First-principles data

CCSD(T)//ωB97X-D3(BJ) run on the gas-phase dissociative ionization e⁻ + SnH(OMe)3 → SnH(OMe)2⁺ + OCH3 + 2 e⁻ (remark: not checked against measurements) finished: thermochemical threshold energy at 0 K = 10.72 eV
DD-PBE0 on r2SCAN+rVV10 geometries run on periodic anatase TiO2/GeO2 (001) heterostructure, C2/c phase, 2/1 cation-layer periodicity, no external stress (remark: not checked against measurements) finished: theoretical band gap = 3.83 eV
harmonic transition-state theory on optB88-vdW//rev-vdW-DF2 run on surface decomposition of PF2* to PF* + F* on the Al termination of NiAl(100) (remark: the same calculation in rev-vdW-DF2 missed its lab check on barriers; further bonds break past the saddle) finished: log10 of the backward rate constant in s⁻¹ (300 °C, per site at unit coverages) = 3.6
LAK on r2SCAN geometries run on amorphous InZnO_x (In/Zn = 2/1), In atom (bonded to 6 O at 2.10 to 2.28 Å), no defects, quench #5 (remark: such values missed their lab check, which had only other elements; a learned potential made the glass) finished: quadrupole coupling C_Q of ¹¹⁵In = 155 MHz
r2SCAN on r2SCAN+rVV10 geometries run on non-crystalline SiO2 carrying 4.1 OH per nm² of surface, adsorbed product of the step O-H* + O-WCl5* → (O)2WCl4* + HCl (earlier: WCl6 binds at O-H and loses Cl as HCl), coverage 0.69 × 10¹⁴ cm⁻² (remark: one small patch, and a learned potential made the glass; the surface is metastable, as it has a lower form; the product may have lower forms) finished: shift of the vacuum level by the adsorbate (relative to the adsorbate-free surface) = 0.33 eV
r2SCAN+rVV10 run on Y-doped tetragonal HfO2 (P42/nmc, 6.25% cation substitution, 1.56% of O sites vacant for charge compensation) with dopants sequentially filling adjacent cation planes perpendicular to the b axis of the polar phase, Hf30Y2O63 supercell, zero stress (remark: this method missed its lab check; the tetragonal cell is distorted, and is tetragonal only on average; the cell is held, and may deform if free; functionals disagree widely) finished: mean static permittivity (at fixed strain) = 77.7, lowest principal static permittivity (at fixed strain) = 19.8, middle principal static permittivity (at fixed strain) = 47.2, highest principal static permittivity (at fixed strain) = 166.2
r2SCAN with half a core hole run on amorphous InGaO_x (In/Ga = 2/1), O atom (neighbours Ga at 1.86 Å (which has 4 O), Ga at 1.88 Å (4 O), In at 2.08 Å (5 O); 1.87 Å from the defect) at an O vacancy (charge +2; the missing O was bonded to 3 In and 1 Ga; nearest metals Ga at 2.1 Å, In at 2.4 Å, In at 2.6 Å, Ga at 3.2 Å and In at 3.3 Å), spectral broadening 1 eV, measured ZnO peak used as the energy calibration standard (remark: not checked against measurements; a learned potential made the glass) finished: peak cross-section of the O K-edge absorption (1st of 2 peaks) = 1.25 Mb, peak cross-section of the O K-edge absorption (2nd of 2 peaks) = 0.53 Mb
r2SCAN + T-matrix and Boltzmann transport run on zinc selenide, point defect Ga_Zn, 1×10²⁰ cm⁻³ of defects in the +1 charge state, neglecting phonon-carrier scattering (remark: this method missed its lab check on dopants that give free carriers; the defect's scattering is probably a little low) finished: reduction of the lattice thermal conductivity at 300 K = 6.3 %, added thermal resistivity at 300 K = 3.7 m K/kW
rev-vdW-DF2 run on surface step Hf(N(CH3)2)4(NH2)* → Hf(N(CH3)2)4* + NH2*, HfN(100), Hf/N termination (remark: this method puts whole depositions too far uphill) finished: reaction energy (each species adsorbed separately) = 0.62 eV
r2SCAN+rVV10 run on amorphous InGaZnO4 surface carrying 6.9 × 10¹⁴ OH/cm², band of the bend of OH bonded to two Zn (mixed with the bend of OH bonded to Ga and In; the lower in wavenumber of 2 such; one mode per cell) at the reacting site after the step O-SiH3* + H2O → O-SiH2(OH)* + H2 (earlier: SiH3(NiPr2) binds at O-H and loses NiPr2 as HNiPr2), supercell cross-section 1.2 nm² (remark: such values missed their lab check in r2SCAN+rVV10; one small patch, and a learned potential made the glass; the product may have lower forms) finished: harmonic wavenumber = 687 cm-1, harmonic wavenumber with D in place of H = 499 cm-1
HSE06 run on O interstitial in amorphous In-Zn-O (In:Zn = 1:1), site hosting a peroxo group at defect charge 0, one O having Zn neighbors at 1.96 and 2.09 Å, its partner Zn at 2.06 Å and In at 2.13 Å (remark: a learned potential made the glass; not checked against measurements, and a related check on crystals missed; one site in one model) finished: transition level above valence band (0/-2) = 1.38 eV
HSE06 run on C on Hf's site near the interface of monoclinic HfO2(001) on amorphous SiO2, 0.4 Å into the monoclinic HfO2 from interface 2, at a site bonded to 7 O (remark: one site in one model; a metastable level; includes a wider rearrangement of the stack; its depth differs with its charge; this method missed its lab check; includes rebonding) finished: vertical level above valence band of monoclinic HfO2 (charge -2 to -1) = 1.36 eV, relaxation energy after the vertical transition (charge -2 to -1) = 2.20 eV, mass-weighted displacement ΔQ between the charge states (-1/-2) = 13.2 amu^½ Å
ωB97X-D3(BJ) run on product complex of the gas-phase ligand exchange AlH(C2H5)2 + AlH3 → AlH2(C2H5) + AlH2(C2H5), spin multiplicity 1 finished: Al-C distance (bond that the reaction forms) = 1.95 Å, Al-C Mayer bond order (bond that the reaction forms) = 1.06
r2SCAN molecular dynamics run on AlN(0001) with every top Al capped, three quarters by NH2 and one quarter by NH3, one impact of a neutral 25 eV Ar atom, impact along the surface normal, b = 0.88 Å relative to H 0.5 Å above the top and b = 0.77 Å relative to H 0.3 Å above the top, slab at 0 K, depths from the host's highest atom, sign negative above it (remark: one trajectory, not a mean) finished: depth of the projectile (at 110.2 fs) = -1.51 Å, depth of the projectile (at 138.3 fs) = -2.13 Å, depth of the projectile (at 159.3 fs) = -2.73 Å, depth of the projectile (at 177.6 fs) = -3.34 Å, depth of the projectile (at 195.2 fs) = -3.95 Å
HSE06+D3(BJ)//r2SCAN+rVV10 run on isolated W atom on 2×1-reconstructed Si(100) with each dimer atom capped by one H (remark: the same calculation in r2SCAN+rVV10 missed its lab check on metal adatoms; the adatom is metastable, as it's lower once it enters or rearranges the surface; it lies within the top layers, so is no ordinary adatom; it has partly or wholly broken a bond of the surface) finished: adsorption energy from the free atom (negative if bound) = -3.635 eV
r2SCAN+rVV10//rev-vdW-DF2 run on formation of Al(N(CH3)2)3* and Cl* from Al(N(CH3)2)3Cl* on the Ni2Al3(10-11) slab terminated by Al atoms (remark: the same calculation in rev-vdW-DF2 missed its lab check) finished: activation barrier from the adsorbed reactant = 0.90 eV
r2SCAN+rVV10 run on layered hexagonal (held flat) GaN with Be on 12.5% of the cation sites and Hf on 12.5% of the cation sites, stress-free, one quasi-random Ga36Be6Hf6N48 cell (remark: not checked against measurements) finished: lattice constant a = 3.304 Å, lattice constant c = 4.730 Å
r2SCAN run on amorphous InGaO_x (In/Ga = 3/1), O atom (bonded to 4 In; 3.28 Å from the defect) at interstitial H (charge -1; as H on metal; nearest metals In at 1.8 Å, In at 1.9 Å, Ga at 2.8 Å, In at 3.1 Å and In at 3.4 Å) (remark: such values missed their lab check; a learned potential made the glass; usually not the lowest form at this charge) finished: quadrupole coupling C_Q of ¹⁷O = 2.92 MHz, field-gradient asymmetry η = 0.16
r2SCAN run on copper [Fm-3m, cubic], decohesion at a (100) layer of calcium atoms substituting for copper, Ca coverage 3.92 atoms nm⁻² or 1 per 4 primitive 1×1 cells, no net cell charge, cleavage through a 1.79 Å interlayer gap finished: rigid separation energy (at a rigid opening of 2.2 Å) = 2.529 J/m², rigid separation energy (rigidly separated, far apart) = 2.850 J/m²
ωB97M-V/C-PCM//B3LYP-D4 run on attack of the F⁻ ion on Si(SiH3)3–Br (a cluster mimicking halogen-etched silicon) with Si–Br bond cleavage under aqueous conditions, 3 additional explicit water molecules, 1 M etchant, associative mechanism (remark: this method missed its lab check; the change with temperature is unreliable; rough, as its top isn't a saddle) finished: log10 of the Eyring rate per bond in s⁻¹ (80 °C, 1 mol/L of etchant) = 5.2
RPBE on r2SCAN geometries run on substitutional Pt on the Zr site in amorphous Ni50Zr50, unweighted average over sites (remark: not checked against measurements; a learned potential made the glass; only 1 site gave a value; sites were chosen for an easy hop of the host's atom) finished: binding energy to a neighbouring Zr vacancy (positive if they attract) = -0.22 eV, barrier to hop into a neighbouring Zr vacancy = 0.65 eV
G0W0@ωB97X-D3(BJ)//ωB97X-D3(BJ) run on gaseous GaHI, name: hydridoiodogallium (remark: not checked against measurements) finished: binding energy of occupied level 1 (counted from the highest, with levels of like energy grouped) = 8.2 eV, binding energy of occupied level 2 (counted from the highest, with levels of like energy grouped) = 9.9 eV, binding energy of occupied level 3 (counted from the highest, with levels of like energy grouped) = 10.1 eV, binding energy of occupied level 4 (counted from the highest, with levels of like energy grouped) = 10.9 eV, binding energy of occupied level 5 (counted from the highest, with levels of like energy grouped) = 11.6 eV, binding energy of occupied level 6 (counted from the highest, with levels of like energy grouped) = 14.2 eV
r2SCAN run on polar orthorhombic (Pca21) ZrO2 with V on 6.25% of the cation sites and N on 3.12% of the anion sites, stress-free, one quasi-random Zr30V2O62N2 cell, uniform polarization reversal through the tetragonal structure (remark: the same calculation in r2SCAN+rVV10 missed its lab check; real films switch at far lower fields) finished: intrinsic coercive field from the path's steepest slope (forward) = 11.6 MV/cm, intrinsic coercive field from the path's steepest slope (backward) = 11.9 MV/cm
HSE06-D3(BJ)//r2SCAN+rVV10 run on Ge(111) with every top Ge atom bearing a single F, etch step (*Ge)2GeF2 + HCl(g) → (*Ge)GeClF2 + *GeH (HCl breaking the Ge-Ge back bond; once the site has reacted with 1 F2), 1.25 nm^2 surface supercell (remark: not checked against measurements; an adsorbed atom starts beneath the surface; other bonds change too) finished: reaction energy (from the separated reactants to the product) = 0.05 eV
r2SCAN + T-matrix and Boltzmann transport run on β-silicon nitride, point defect P_N, 6h N site, q = -2, P off-site, no free-carrier scattering, 1×10²⁰ cm⁻³ (remark: this method missed its lab check on dopants that give free carriers; the defect's scattering is probably a little low; this method makes the pure crystal's conductivity far too high) finished: mean phonon-defect scattering rate (2 THz) = 0.81 ns⁻¹, mean phonon-defect scattering rate (3 THz) = 11 ns⁻¹, mean phonon-defect scattering rate (4 THz) = 62 ns⁻¹, mean phonon-defect scattering rate (6 THz) = 200 ns⁻¹, mean phonon-defect scattering rate (8 THz) = 210 ns⁻¹, mean phonon-defect scattering rate (12 THz) = 200 ns⁻¹
harmonic transition-state theory on r2SCAN+rVV10//rev-vdW-DF2 run on dissociation SiH4* → SiH3* + H* on the mixed Ru/Si-terminated RuSi(110) surface (CsCl structure) precovered with 3.1 PF3 per nm², cell cross-section 0.97 nm^2 (remark: the same calculation in rev-vdW-DF2 missed its lab check on clean surfaces' barriers) finished: log10 of the forward rate constant in s⁻¹ (200 °C) = 10.5, log10 of the forward rate constant in s⁻¹ (300 °C) = 11.0, log10 of the forward rate constant in s⁻¹ (400 °C) = 11.3, log10 of the backward rate constant in s⁻¹ (300 °C, per site at unit coverages) = 8.7, log10 of the reaction probability per collision from the gas (300 °C, if the layer doesn't block it) = 0.0
r2SCAN+rVV10 run on clean (110) surface of molybdenum, band of the C-C stretch of CH3 bonded to C (mixed with the rock of CH3 bonded to C; the 2nd highest in wavenumber of 3 such; one mode per cell) at the reacting site after the step SiH3(NiPr2) → SiH3* + NiPr2*, supercell cross-section 1.1 nm² (remark: the product may have lower forms) finished: mean length of the stretching bonds = 1.527 Å, Cartesian force constant between the bond's two atoms (along the bond) = 16.7 eV/Å², share of the named motion in the band = 53 %
rev-vdW-DF2 + harmonic transition-state theory run on O migration toward the Si-terminated (10-12) face of NbSi2 from below, oxygen at 1.0 atoms/nm², resurfacing from the most favorable site at most 2.15 Å deep to the most favorable surface site (remark: not checked against measurements; the saddle leads to a state with a displaced host atom) finished: log10 of the rate constant in s⁻¹ (200 °C) = 10.7, log10 of the rate constant in s⁻¹ (300 °C) = 11.1, log10 of the rate constant in s⁻¹ (400 °C) = 11.4
G0W0@ωB97X-D3(BJ)//ωB97X-D3(BJ) run on gaseous MnCp(CO)(NCMe), name: (acetonitrile)(carbonyl)(cyclopentadienyl)manganese (remark: not checked against measurements; a ground state's spin is unsure) finished: binding energy of occupied level 19 (counted from the highest, with levels of like energy grouped) = 17.5 eV, binding energy of occupied level 20 (counted from the highest, with levels of like energy grouped) = 18.1 eV, binding energy of occupied level 21 (counted from the highest, with levels of like energy grouped) = 22.0 eV, binding energy of occupied level 22 (counted from the highest, with levels of like energy grouped) = 25.6 eV, binding energy of occupied level 23 (counted from the highest, with levels of like energy grouped) = 26.4 eV, binding energy of occupied level 24 (counted from the highest, with levels of like energy grouped) = 29.6 eV
PBEsol ΔSCF on r2SCAN+rVV10 geometries run on fluorinated wurtzite ZnO(10-10) with 11.9 F per nm², Cl atom (bonded to 2 Zn of the surface) of reacted AlCl3 (split into AlCl2 (on F and O) and Cl (on Zn)), coverage 0.75 × 10¹⁴ cm⁻² (remark: not checked against measurements; the surface is metastable, as it has a lower form; other products may be lower) finished: core-level Cl 2p3/2 binding-energy shift (relative to Cl bonded to Al in gaseous AlCl3) = -0.97 eV
r2SCAN run on amorphous In-Zn oxide (In:Zn = 5:1), O atom (neighbours In at 2.13 Å (which has 5 O), In at 2.16 Å (5 O), In at 2.28 Å (6 O), In at 2.38 Å (5 O); 2.61 Å from the defect) at interstitial H (charge -1; as H on metal; nearest metals In at 1.9 Å, In at 1.9 Å, In at 2.3 Å, In at 3.0 Å and Zn at 3.6 Å) (remark: not checked against measurements; a learned potential made the glass; usually not the lowest form at this charge; without the cell's charged background, about 0.2 eV higher per unit of positive charge; with the core hole its sign may differ) finished: initial-state O 1s binding-energy shift (relative to its element's mean in the defect-free film) = -0.27 eV, initial-state O 1s binding-energy shift (relative to the same atom without the defect) = -0.30 eV
r2SCAN run on 4H-SiC [P63mc], vanadium (V, which isn't a vacancy) on Si's site next to a vacancy of C, in its lowest form at each charge (remark: the spin is unsure; not checked against measurements) finished: transition level above valence band (0/-1) = 1.34 eV, pressure coefficient of the transition level's height above the valence band (0/-1) = -1 meV/GPa, pressure coefficient of the transition level's depth below the conduction band (0/-1) = 3 meV/GPa